First-principles data

At the rev-vdW-DF2 level, an ordered monolayer of the carboxylic acid C7H5F9O2 (R-COOH → RCOO* + ½ H2, R = 1H,1H,2H,2H-perfluorohexyl) on bare Cu(100) surface (2.63 molecules per nm², 1 per cell) (remark: not checked against measurements) shows a per-molecule reaction energy ΔEr (from the uncoated surface and gaseous reactant, ΔEr < 0 favorable) of -1.29 eV, an areal reaction energy ΔE/A (uncoated surface and gas as reference, ΔE < 0 favorable) of -3.4 eV/nm² and a WF of the uncoated surface of 4.81 eV.
At the BEEF-vdW on rev-vdW-DF2 geometries level, an ordered monolayer of the sulfonic acid C4H10O3S (R-SO3H → RSO3* + H*, R = butyl, H* on a surface anion) on bare GaN(10-10) (3.04 molecules per nm², 1 per cell) (remark: not checked against measurements) shows a per-molecule reaction energy ΔEr (from the uncoated surface and gaseous reactant, ΔEr < 0 favorable) of -3.79 eV.